DFT results

When orthorhombic La₂RhB₁₀ in Pbam is calculated with DFT-r2SCAN, the states at the Fermi level is 0.18 per eV per atom. When C16H11NOS2 in P-1 is calculated with r2SCAN+rVV10, the calculated least direct gap is 2.63 eV. When rhombohedral Sc₄Ag₂InAl in R3̄m is calculated with DFT-r2SCAN, the volume is 20.6 Å³/atom. When Cs2Pt3Se4 in Fmmm is calculated with r2SCAN+rVV10, the distance to the next valence band is 0.32 eV.